Relaxed structures from a DFT study of N on O's site near the interface of SiO2 on Si3N4

They can include metastable forms and reference structures, such as a clean host or a free molecule. Learned potentials proposed many of the starting structures, and made any amorphous part.

A periodic cell (H11N82O74Si97, charge -3), relaxed in r2SCAN:
264
Lattice="11.3 0 0 0 11.3 0 0.0291 0.0511 25.4063" pbc="T T T"
O 6.307 10.101 0.098
Si 6.875 8.577 0.22
N 1.738 6.411 0.297
Si 3.228 9.661 0.296
O 10.55 10.564 0.302
O 9.004 5.892 0.374
N 10.711 7.848 0.429
Si 9.649 2.208 0.68
O 5.013 5.908 0.735
N 4.224 8.316 0.751
O 11.1 2.91 0.898
N 1.694 9.202 0.888
Si 1.177 1.987 1.038
Si 6.124 4.791 1.058
N 3.783 11.085 1.062
N 8.33 3.06 1.283
Si 3.476 3.834 1.293
Si 5.521 10.861 1.254
Si 10.015 6.601 1.427
N 6.285 0.998 1.559
O 2.565 2.528 1.654
N 5.094 3.484 1.665
N 9.274 0.817 1.803
N 6.656 7.912 1.798
Si 1.519 6.097 1.928
Si 10.65 11.088 1.874
N 11.191 5.478 2.005
Si 7.784 1.553 2.055
N 0.69 0.854 2.192
N 2.724 4.972 2.312
Si 5.041 8.334 2.309
N 7.118 5.251 2.422
Si 1.331 9.114 2.593
Si 5.511 2.118 2.663
Si 8.036 3.855 2.792
N 11.007 9.728 2.844
N 5.226 9.971 2.756
Si 3.774 10.921 2.85
N 9.164 7.09 2.917
Si 7.41 6.901 2.953
H 10.281 9.029 2.968
N 1.511 7.466 3.09
N 7.068 2.501 3.38
H 3.703 6.741 3.406
N 4.338 1.145 3.525
Si 10.983 4.603 3.472
N 2.402 10.118 3.523
N 4.42 7.416 3.635
N 0.887 3.413 3.717
N 9.476 3.842 3.749
Si 0.705 1.687 3.798
Si 2.427 4.228 3.821
H 9.734 1.904 4.099
N 10.456 1.273 4.417
Si 9.691 6.728 4.57
N 6.838 7.378 4.566
N 3.619 3.445 4.671
N 11.183 5.977 4.652
N 1.961 1.119 4.83
Si 1.425 6.815 4.758
Si 3.544 1.81 4.919
N 2.447 5.524 4.865
Si 5.24 7.172 5.13
Si 1.9 10.705 5.1
N 8.482 5.571 5.174
H 7.383 2.468 5.251
Si 9.029 4.01 5.475
N 0.318 10.438 5.673
Si 10.264 0.347 5.786
N 9.271 7.83 5.848
Si 7.792 6.877 5.925
N 8.05 2.711 5.99
N 4.926 5.66 5.963
Si 3.456 4.708 6.075
N 1.869 7.699 6.2
H 10.966 4.858 6.321
N 3.081 10.179 6.273
N 8.886 10.743 6.297
N 4.167 1.55 6.508
N 5.056 8.272 6.523
H 5.547 10.67 6.544
N 10.246 4.208 6.619
Si 3.354 8.536 6.785
Si 9.267 9.141 6.903
Si 4.279 11.217 7.02
N 10.742 0.9 7.304
Si 5.806 5.308 7.408
N 7.019 6.606 7.409
Si 0.355 10.677 7.375
Si 4.355 3.028 7.47
N 2.241 5.185 7.454
Si 7.423 2.529 7.6
N 6.069 3.59 7.663
Si 1.834 6.792 7.746
N 7.672 9.208 7.749
Si 6.309 8.172 7.834
Si 7.917 10.955 7.788
N 6.756 0.95 8.017
N 10.753 9.331 7.962
N 1.616 0.233 8.165
Si 10.293 3.793 8.241
N 0.626 3.163 8.336
N 3.156 7.734 8.331
Si 0.523 1.511 8.437
N 8.928 2.76 8.525
Si 2.03 4.043 8.698
N 4.914 5.588 8.836
N 4.188 11.066 8.76
N 3.369 3.017 8.932
N 0.604 7.012 8.98
N 8.885 11.2 9.19
Si 0.251 8.659 9.307
Si 5.617 0.569 9.422
Si 4.282 7.037 9.434
N 5.59 8.181 9.452
Si 2.581 11.067 9.48
Si 9.384 1.504 9.599
H 5.191 4.93 9.554
N 10.244 4.892 9.561
N 1.697 9.61 9.898
N 11.054 1.288 9.99
H 9.339 4.996 9.996
N 1.701 4.827 10.224
Si 0.265 5.77 10.191
N 6.502 10.632 10.254
N 5.219 1.742 10.474
Si 3.68 2.293 10.514
N 2.348 1.064 10.717
Si 8.048 11.194 10.669
Si 5.862 9.178 10.816
N 10.891 8.743 10.898
N 8.426 1.597 10.999
N 3.836 6.527 11.043
H 8.79 7.094 11.027
Si 0.651 0.918 11.374
Si 2.899 5.05 11.408
Si 1.157 9.273 11.479
Si 9.972 7.583 11.75
N 3.605 3.532 11.803
N 11.156 6.294 11.834
O 7.007 8.754 11.948
N 4.455 9.219 11.909
N 8.698 10.773 12.245
Si 3.747 7.684 12.306
N 0.902 10.721 12.31
N 2.02 8.075 12.433
Si 9.068 1.191 12.497
N 10.763 1.645 12.618
O 2.216 5.491 12.837
O 5.63 4.759 12.947
Si 1.123 6.673 12.94
Si 7.415 9.966 12.991
N 6.077 11.096 13.058
Si 4.525 3.571 13.273
N 9.622 8.196 13.317
Si 4.592 10.288 13.302
H 10.137 9.059 13.467
O 3.239 11.156 13.553
O 8.041 1.657 13.702
O 5.397 2.295 13.712
N 4.663 7.087 13.75
Si 1.671 10.788 13.812
Si 6.016 5.997 13.903
O 7.474 6.773 13.891
Si 6.5 1.179 13.971
Si 0.107 1.937 14.14
O 1.203 3.117 14.199
O 0.781 6.926 14.524
Si 8.422 7.972 14.509
N 7.569 9.461 14.649
O 0.899 0.614 14.653
O 3.608 3.807 14.665
O 1.474 9.481 14.721
N 4.835 9.58 14.902
O 10.274 2.259 15.235
Si 4.503 7.951 15.233
O 6.209 5.208 15.325
Si 2.253 3.323 15.428
O 6.403 0.549 15.493
Si 1.501 8.054 15.453
Si 6.286 10.209 15.619
O 3.026 7.658 15.809
O 9.119 7.771 15.959
O 2.427 1.894 16.252
O 5.594 7.429 16.352
O 1.509 4.372 16.482
Si 6.308 6.005 16.718
Si 10.252 2.008 16.82
O 10.465 5.769 16.849
O 0.801 8.232 16.894
O 8.758 1.551 17.16
Si 9.288 6.805 17.239
O 6.185 9.957 17.237
O 0.085 0.957 17.269
Si 1.694 0.89 17.355
Si 0.201 4.67 17.434
O 7.796 6.146 17.362
O 1.975 10.565 17.474
O 10.591 3.354 17.617
O 5.447 5.136 17.733
Si 1.233 9.238 18.104
O 4.676 2.783 18.348
Si 7.968 1.798 18.539
O 7.265 3.259 18.558
Si 5.849 10.761 18.606
O 4.386 0.143 18.724
O 6.831 0.71 18.708
O 2.263 1.55 18.727
Si 5.783 3.914 18.721
O 9.676 7.524 18.655
O 11.118 9.711 18.749
O 0.595 5.128 18.917
Si 3.834 1.623 19.11
O 2.109 8.359 19.174
Si 9.993 8.857 19.549
O 9.042 1.512 19.703
O 8.576 9.603 19.747
O 6.049 9.834 19.926
O 5.721 4.608 20.161
O 3.835 6.54 20.268
Si 0.765 4.963 20.521
Si 2.51 7.462 20.504
O 3.944 2.063 20.653
O 1.891 3.811 20.69
Si 7.39 9.833 20.851
O 1.311 6.44 20.952
Si 4.851 5.588 21.135
O 10.602 8.739 21.055
Si 8.969 0.991 21.238
O 10.682 4.509 21.293
Si 3.156 3.197 21.504
O 7.663 11.326 21.483
O 10.236 0.053 21.576
O 2.846 8.521 21.675
O 5.92 6.492 21.902
O 8.96 2.404 22.031
O 4.058 4.448 21.972
O 7.325 8.688 21.984
Si 10.836 9.957 22.147
O 1.106 10.275 22.37
Si 10.072 3.519 22.477
O 2.646 2.386 22.773
Si 6.868 7.37 22.867
O 11.295 2.606 22.973
Si 2.17 9.191 22.974
O 8.162 6.458 23.259
O 10.083 9.475 23.484
Si 1.418 2.9 23.673
O 9.374 4.302 23.71
O 1.436 4.56 23.692
N 3.649 6.57 23.805
O 1.187 8.185 23.779
O 3.197 9.831 24.052
Si 8.36 5.344 24.442
N 6.163 7.742 24.36
Si 2.57 5.515 24.474
H 9.537 1.779 24.712
O 1.515 1.821 24.883
O 6.953 4.729 25
Si 4.666 7.107 24.99
Si 9.968 9.25 25.087
O 3.298 4.196 25.152
Si 1.069 7.946 25.373
O 8.45 8.891 25.361

A periodic cell (H11N82O74Si97, charge +1), relaxed in r2SCAN:
264
Lattice="11.3 0 0 0 11.3 0 0.0291 0.0511 25.4063" pbc="T T T"
N 1.879 6.503 0.148
O 6.296 10.133 0.154
O 9.008 5.869 0.345
Si 6.833 8.605 0.263
Si 3.211 9.755 0.324
O 10.438 10.554 0.336
N 10.69 7.857 0.373
Si 9.636 2.244 0.675
N 1.658 9.272 0.847
O 11.099 2.936 0.902
O 4.965 5.896 0.871
Si 1.131 1.951 1.022
N 4.154 8.411 0.964
Si 6.127 4.791 1.113
N 3.788 11.162 1.097
N 8.316 3.104 1.268
Si 3.505 3.778 1.253
Si 5.523 10.933 1.294
Si 10.018 6.611 1.371
O 2.553 2.505 1.543
N 6.282 1.06 1.602
N 5.097 3.495 1.714
N 9.272 0.876 1.837
N 0.012 5.559 1.887
Si 1.64 6.178 1.923
N 6.63 7.975 1.863
Si 10.606 11.105 1.892
Si 7.786 1.608 2.067
N 0.673 0.856 2.214
N 2.752 4.943 2.246
N 7.126 5.281 2.435
Si 5.069 8.481 2.474
Si 1.324 9.206 2.563
Si 5.54 2.163 2.732
Si 8.074 3.901 2.785
N 10.992 9.742 2.849
N 5.248 10.122 2.838
N 9.181 7.081 2.873
H 10.289 9.014 2.938
Si 3.773 11.049 2.896
Si 7.418 6.917 2.965
N 1.563 7.553 3.028
N 7.103 2.563 3.402
Si 11.047 4.631 3.366
H 3.621 6.995 3.545
N 2.4 10.193 3.495
N 4.311 1.294 3.624
N 0.934 3.427 3.666
N 9.554 3.871 3.675
Si 0.726 1.698 3.821
Si 2.439 4.244 3.802
N 4.436 7.544 3.76
H 9.722 1.803 4.047
N 10.488 1.294 4.453
Si 9.702 6.706 4.522
N 11.218 6 4.56
N 6.87 7.365 4.593
N 2.481 5.676 4.672
Si 1.395 6.917 4.698
N 1.976 1.144 4.894
N 3.466 3.53 4.967
Si 3.539 1.869 5.113
N 8.494 5.538 5.102
Si 1.915 10.713 5.098
H 7.44 2.476 5.2
Si 5.292 7.207 5.202
Si 9.1 4.003 5.425
N 0.351 10.4 5.662
Si 10.306 0.305 5.781
N 9.32 7.761 5.839
N 8.109 2.712 5.942
Si 3.337 4.991 5.942
Si 7.841 6.822 5.932
N 4.9 5.66 6.026
N 1.891 7.689 6.186
N 3.108 10.135 6.218
H 10.979 4.911 6.337
N 8.947 10.669 6.265
H 5.581 10.682 6.392
N 10.258 4.256 6.612
N 5.11 8.275 6.58
N 4.196 1.535 6.679
Si 3.393 8.519 6.796
Si 9.333 9.073 6.891
Si 4.313 11.128 6.961
N 10.77 0.846 7.306
N 2.292 5.161 7.34
Si 5.827 5.256 7.442
N 7.045 6.535 7.401
Si 0.388 10.631 7.374
Si 7.509 2.478 7.537
N 6.099 3.53 7.64
Si 1.847 6.788 7.731
N 7.739 9.143 7.746
Si 8.014 10.884 7.75
N 6.83 0.86 7.907
Si 6.373 8.122 7.875
N 10.793 9.279 7.944
N 1.665 0.194 8.142
Si 4.708 2.545 8.092
Si 10.296 3.78 8.224
N 0.628 3.143 8.267
N 3.189 7.678 8.315
Si 0.565 1.482 8.414
N 8.965 2.706 8.49
Si 1.991 4.06 8.623
N 4.247 10.832 8.686
N 3.303 3.092 8.882
N 4.929 5.535 8.852
N 0.603 6.948 8.93
Si 5.694 0.36 9.234
N 8.91 11.161 9.189
Si 0.261 8.601 9.306
Si 4.319 7.009 9.448
Si 2.624 10.955 9.439
N 5.645 8.134 9.475
Si 9.429 1.463 9.593
N 10.246 4.853 9.56
H 5.293 4.976 9.617
N 5.126 1.849 9.708
N 1.716 9.538 9.875
N 11.113 1.266 9.972
H 9.389 4.826 10.094
N 1.733 4.834 10.152
Si 0.264 5.735 10.196
N 6.497 10.634 10.293
Si 3.594 2.291 10.421
N 2.44 0.986 10.666
Si 8.08 11.169 10.68
N 10.913 8.681 10.893
Si 5.884 9.133 10.855
N 8.454 1.575 10.98
N 3.877 6.494 11.04
H 8.803 7.044 11.037
Si 0.665 0.863 11.383
Si 2.941 5.018 11.354
Si 1.184 9.211 11.474
N 3.684 3.472 11.716
N 11.176 6.245 11.831
Si 9.977 7.534 11.771
O 7.053 8.735 11.945
N 4.475 9.179 11.912
N 8.718 10.754 12.242
Si 3.771 7.641 12.326
N 0.955 10.679 12.282
N 2.042 8.01 12.408
Si 9.089 1.172 12.498
N 10.791 1.601 12.602
O 2.237 5.405 12.78
Si 1.157 6.606 12.937
O 5.605 4.739 12.969
Si 7.445 9.94 13.013
N 6.094 11.067 13.035
Si 4.526 3.533 13.272
N 9.612 8.144 13.333
Si 4.611 10.255 13.316
H 10.192 8.952 13.543
O 3.263 11.139 13.529
O 5.408 2.239 13.606
O 8.047 1.641 13.679
N 4.646 7.059 13.774
Si 1.701 10.755 13.812
Si 6.515 1.147 13.964
Si 5.991 5.96 13.959
O 7.447 6.737 13.951
Si 0.109 1.896 14.146
O 1.182 3.094 14.207
O 0.838 6.874 14.517
Si 8.411 7.94 14.541
O 0.91 0.571 14.638
O 3.595 3.73 14.634
O 1.513 9.429 14.687
N 7.569 9.444 14.662
N 4.841 9.558 14.902
O 10.245 2.194 15.21
Si 4.505 7.934 15.262
Si 2.236 3.295 15.435
O 6.131 5.165 15.383
O 6.398 0.535 15.48
Si 1.519 8.02 15.464
Si 6.28 10.195 15.638
O 3.038 7.641 15.86
O 9.118 7.788 15.988
O 2.385 1.878 16.272
O 5.621 7.426 16.358
O 1.534 4.382 16.473
Si 10.206 2.017 16.808
O 10.491 5.789 16.813
Si 6.308 5.995 16.757
O 0.78 8.235 16.88
O 8.688 1.649 17.158
Si 9.297 6.788 17.241
O 0.023 0.954 17.278
O 7.819 6.102 17.339
O 6.128 9.971 17.25
Si 1.632 0.899 17.386
Si 0.207 4.679 17.401
O 1.916 10.576 17.508
O 10.597 3.369 17.571
O 5.469 5.211 17.863
Si 1.143 9.256 18.097
O 4.619 2.83 18.363
Si 7.913 1.823 18.553
Si 5.787 10.786 18.612
O 6.786 0.721 18.701
O 7.207 3.281 18.694
O 9.668 7.474 18.682
O 11.008 9.713 18.712
O 4.333 0.189 18.76
O 2.2 1.581 18.753
Si 5.725 3.935 18.801
O 0.565 5.142 18.903
Si 3.773 1.669 19.12
O 1.98 8.389 19.224
Si 9.943 8.826 19.555
O 8.999 1.475 19.693
O 8.497 9.489 19.826
O 5.967 9.84 19.925
O 5.551 4.557 20.29
O 3.705 6.527 20.259
Si 0.644 4.968 20.5
Si 2.386 7.466 20.506
O 3.877 2.157 20.668
O 1.731 3.789 20.74
Si 7.284 9.795 20.869
O 1.211 6.424 20.999
O 10.623 8.77 21.048
Si 8.876 0.969 21.221
Si 4.668 5.58 21.165
O 10.561 4.507 21.277
Si 3.01 3.206 21.523
O 7.601 11.276 21.501
O 10.183 0.09 21.579
O 2.811 8.457 21.737
O 8.793 2.397 22.003
O 7.104 8.663 22.029
O 3.772 4.555 22.107
O 5.574 6.485 22.132
Si 10.812 10.006 22.112
Si 9.916 3.499 22.414
O 1.093 10.359 22.352
O 2.524 2.33 22.773
O 11.116 2.526 22.911
Si 6.669 7.373 22.927
Si 2.143 9.276 22.948
O 7.974 6.47 23.291
O 10.056 9.527 23.462
Si 1.224 2.681 23.625
O 9.268 4.304 23.67
O 1.123 8.275 23.731
O 1.247 4.37 23.817
O 3.198 9.825 24.075
Si 2.438 5.219 24.444
Si 8.285 5.343 24.431
N 3.16 6.75 24.478
N 5.984 7.761 24.458
H 9.532 1.786 24.72
O 1.355 1.653 24.865
O 6.876 4.764 25.035
Si 9.895 9.266 25.04
O 3.416 4.127 25.075
Si 4.628 7.2 25.331
Si 1.009 8.075 25.304
O 8.393 8.802 25.286

A periodic cell (H11N82O74Si97, charge +2, net moment 1 μB), relaxed in r2SCAN:
264
Lattice="11.3 0 0 0 11.3 0 0.0291 0.0511 25.4063" pbc="T T T"
O 8.446 8.849 0.008
O 6.32 10.142 0.135
Si 6.899 8.626 0.24
N 1.815 6.467 0.285
Si 3.221 9.741 0.284
O 10.54 10.59 0.307
O 8.997 5.897 0.377
N 10.735 7.869 0.419
Si 9.659 2.238 0.653
O 5 5.948 0.811
N 4.209 8.388 0.817
O 11.095 2.948 0.944
N 1.691 9.258 0.864
Si 1.16 2.002 1.042
Si 6.116 4.812 1.065
N 3.781 11.153 1.083
N 8.316 3.073 1.239
Si 3.49 3.822 1.286
Si 5.513 10.913 1.262
Si 10.034 6.616 1.378
N 6.267 1.042 1.594
O 2.558 2.542 1.653
N 5.096 3.519 1.718
N 9.284 0.859 1.841
N 6.657 7.979 1.849
Si 1.573 6.143 1.922
Si 10.644 11.111 1.86
Si 7.782 1.578 2.033
N 11.244 5.528 1.974
N 0.678 0.889 2.231
N 2.746 4.967 2.312
N 7.124 5.27 2.422
Si 5.054 8.431 2.358
Si 1.325 9.191 2.552
Si 5.531 2.162 2.703
Si 8.051 3.872 2.729
N 5.22 10.066 2.802
Si 7.425 6.907 2.915
N 9.173 7.07 2.923
H 10.289 9.041 2.902
N 10.999 9.765 2.853
Si 3.768 11.025 2.868
N 1.52 7.543 3.056
N 7.103 2.542 3.382
Si 11.01 4.63 3.41
H 3.647 6.907 3.454
N 2.396 10.186 3.502
N 4.316 1.274 3.623
N 0.901 3.447 3.743
N 9.495 3.893 3.684
N 4.454 7.471 3.68
H 9.712 1.481 3.817
Si 0.714 1.714 3.823
Si 2.417 4.252 3.825
N 10.464 1.347 4.477
Si 9.713 6.739 4.547
N 11.202 5.996 4.639
N 6.883 7.235 4.611
N 2.462 5.679 4.722
Si 1.38 6.923 4.693
N 1.959 1.153 4.909
N 3.454 3.525 4.995
Si 3.538 1.855 5.091
Si 5.269 7.121 5.127
Si 1.895 10.724 5.073
H 7.413 2.386 5.176
N 8.568 5.51 5.297
Si 9.066 3.878 5.376
N 0.341 10.395 5.669
Si 10.296 0.306 5.766
N 8.055 2.65 5.939
N 9.29 7.783 5.866
Si 3.305 4.97 5.963
Si 7.838 6.837 5.997
N 4.875 5.662 6.059
N 1.86 7.702 6.2
N 3.091 10.148 6.22
H 10.937 4.892 6.259
N 8.93 10.681 6.273
H 5.558 10.581 6.462
N 10.223 4.239 6.587
N 5.062 8.204 6.561
N 4.204 1.516 6.67
Si 3.324 8.54 6.771
Si 9.331 9.1 6.906
Si 4.291 11.124 6.983
N 10.756 0.862 7.289
N 2.282 5.174 7.367
Si 0.38 10.648 7.37
Si 7.465 2.47 7.54
Si 5.809 5.254 7.479
N 7.02 6.547 7.45
N 6.067 3.535 7.643
Si 1.825 6.794 7.729
N 7.723 9.16 7.757
Si 8.002 10.906 7.76
N 6.8 0.859 7.911
Si 6.392 8.123 7.945
N 10.779 9.299 7.954
Si 4.669 2.538 8.085
N 1.644 0.217 8.152
N 0.563 3.187 8.231
Si 10.233 3.815 8.25
N 3.198 7.692 8.303
Si 0.533 1.502 8.401
N 8.923 2.728 8.49
Si 1.958 4.075 8.636
N 4.223 10.837 8.703
N 3.254 3.08 8.867
N 4.902 5.541 8.873
N 0.605 6.963 8.934
Si 5.67 0.369 9.25
N 8.895 11.189 9.195
Si 0.253 8.618 9.309
N 10.198 4.915 9.546
Si 4.311 7.016 9.48
N 5.63 8.146 9.499
Si 2.605 10.979 9.451
Si 9.407 1.491 9.608
H 5.223 4.958 9.639
N 5.097 1.863 9.699
N 1.725 9.533 9.861
N 11.102 1.318 9.965
H 9.348 4.899 10.094
N 1.692 4.824 10.164
Si 0.242 5.758 10.208
N 6.486 10.646 10.291
Si 3.571 2.305 10.43
N 2.418 1.004 10.669
Si 8.064 11.192 10.697
N 10.913 8.7 10.888
Si 5.87 9.159 10.889
N 8.44 1.599 10.991
N 3.841 6.504 11.045
H 8.791 7.086 11.025
Si 0.645 0.887 11.394
Si 2.911 5.021 11.37
Si 1.185 9.22 11.478
N 3.672 3.488 11.708
N 11.153 6.27 11.827
Si 9.959 7.568 11.777
O 7.055 8.758 11.946
N 4.459 9.193 11.918
N 8.713 10.774 12.245
Si 3.762 7.653 12.343
N 0.957 10.693 12.267
N 2.029 8.011 12.395
Si 9.082 1.193 12.515
N 10.787 1.621 12.598
O 2.203 5.41 12.783
O 5.598 4.763 12.933
Si 1.135 6.62 12.948
Si 7.446 9.956 13.031
N 6.093 11.08 13.031
Si 4.532 3.554 13.275
N 9.607 8.18 13.328
Si 4.611 10.271 13.336
O 3.262 11.158 13.518
O 5.411 2.254 13.584
H 10.206 8.969 13.56
O 8.04 1.655 13.688
N 4.647 7.069 13.761
Si 1.704 10.766 13.81
Si 6.007 5.976 13.932
O 7.452 6.77 13.899
Si 6.506 1.16 13.974
Si 0.115 1.911 14.151
O 1.207 3.09 14.186
O 0.817 6.894 14.516
Si 8.411 7.952 14.544
O 0.896 0.571 14.624
O 3.601 3.759 14.622
O 1.528 9.426 14.657
N 7.57 9.458 14.67
N 4.844 9.563 14.906
O 10.252 2.21 15.205
O 6.183 5.172 15.336
Si 4.508 7.935 15.263
Si 2.248 3.298 15.434
O 6.382 0.542 15.481
Si 1.518 8.032 15.468
Si 6.28 10.203 15.661
O 3.037 7.634 15.838
O 9.131 7.776 15.97
O 2.421 1.872 16.239
O 5.637 7.418 16.329
O 1.527 4.37 16.463
Si 6.33 5.984 16.731
Si 10.229 2.008 16.81
O 10.509 5.798 16.829
O 0.785 8.262 16.872
O 8.73 1.575 17.154
Si 9.312 6.796 17.247
O 0.073 0.968 17.255
O 7.829 6.113 17.332
O 6.143 9.966 17.261
Si 1.679 0.904 17.377
Si 0.212 4.673 17.418
O 1.962 10.581 17.476
O 10.581 3.372 17.564
O 5.464 5.166 17.778
Si 1.199 9.266 18.097
O 4.662 2.811 18.36
Si 7.953 1.807 18.545
O 7.256 3.271 18.6
Si 5.816 10.783 18.635
O 6.818 0.715 18.71
O 2.244 1.59 18.735
O 9.677 7.514 18.666
O 11.078 9.728 18.73
O 4.359 0.174 18.764
Si 5.777 3.924 18.75
O 0.592 5.116 18.911
Si 3.813 1.661 19.128
O 2.067 8.383 19.172
Si 9.977 8.859 19.545
O 9.034 1.509 19.702
O 8.55 9.576 19.777
O 6.016 9.841 19.945
O 5.687 4.606 20.21
O 3.813 6.567 20.241
Si 0.725 4.981 20.514
Si 2.478 7.482 20.477
O 3.925 2.133 20.67
O 1.823 3.815 20.747
Si 7.358 9.84 20.857
O 1.295 6.45 20.956
O 10.618 8.768 21.049
Si 4.8 5.607 21.114
Si 8.936 1 21.233
O 10.642 4.542 21.307
Si 3.116 3.236 21.522
O 7.645 11.322 21.499
O 10.218 0.088 21.601
O 2.847 8.518 21.678
O 8.905 2.419 22.029
O 3.952 4.547 22.025
O 5.759 6.508 22.04
O 7.263 8.694 22.008
Si 10.829 9.991 22.122
Si 10.019 3.529 22.448
O 1.099 10.322 22.385
O 2.638 2.415 22.81
Si 6.818 7.39 22.874
Si 2.174 9.244 22.937
O 11.237 2.602 22.968
O 8.106 6.47 23.27
O 10.094 9.482 23.478
Si 1.356 2.846 23.653
O 9.345 4.297 23.726
O 1.375 4.519 23.791
O 1.226 8.2 23.761
N 3.565 6.661 23.94
O 3.215 9.845 24.051
Si 8.338 5.35 24.426
N 6.153 7.769 24.416
Si 2.513 5.435 24.505
H 9.583 1.753 24.71
O 1.462 1.796 24.896
O 6.919 4.768 25.019
O 3.383 4.215 25.144
Si 4.709 7.182 25.125
Si 9.976 9.276 25.061
Si 1.084 7.997 25.34
